Compound	Symmetry	Functional	Reflectance (λ = 450 nm) [%]	Reflectance (λ = 550 nm) [%]	Reflectance (λ = 633 nm) [%]	Reflectance (λ = 650 nm) [%]
MgIn8	I4/mmm	r2SCAN	91	91	90	90
Zr2MoAl3	R-3m	r2SCAN	51	50	55	56
Rh3Zn2	P4/mmm	r2SCAN	59	66	63	64
HfTi5Fe6	Cmmm	r2SCAN	59	58	59	58
Pd2BiAs	R-3m	r2SCAN	56	62	69	69
BaScCr2O8	P-3m1	r2SCAN+U	18	14	13	13
Mo2PdPt3	Pmm2	r2SCAN	66	62	60	60
PrRu2P2	I4/mmm	r2SCAN	43	43	42	42
CaRh3GaGe	P-6m2	r2SCAN	51	67	64	64
Ru4Ir3	P6_3/m	r2SCAN	72	69	65	64
Rh2IrPd	R-3m	r2SCAN	74	81	80	80
Y3Pd2In	P4/mmm	r2SCAN	40	52	48	47
Sc2Zr2BiAs	I4mm	r2SCAN	38	44	50	49
Ba2AuGa7	P4mm	r2SCAN	57	57	59	59
Ni2AgGa2	P4/mbm	r2SCAN	48	50	48	48
Ca2CrH6	Fm-3m	r2SCAN	16	14	14	14
Y3RhPt2In3	P-62m	r2SCAN	50	42	47	47
CeAu4Si2	Cmmm	r2SCAN	48	53	54	55
Ba3AlSn2O9	P-3m1	r2SCAN	10	8	6	5
YCoIr	Imma	r2SCAN	57	57	58	59
YRu2Ge3	Cmcm	r2SCAN	45	45	46	47
Sc2HfZr	R3m	r2SCAN	50	53	57	58
SrPd4Zn6	P-6m2	r2SCAN	60	76	85	85
Nb2CrMn	P4/mmm	r2SCAN	61	59	57	56